When the gas-phase oxidative addition of Si2H6 to Ru(CH2CHCHCH2)(CO)2 to form Ru(CH2CHCHCH2)(SiH3)2(CO)2 is calculated with PBE0-D3(BJ)//ωB97X-D3(BJ) (remark: the same calculation in ωB97M-V missed its lab check on transition metals' reaction enthalpies; the bond is only partly broken in the product), the enthalpy of reaction at 298 K is -140.5 kJ mol⁻¹.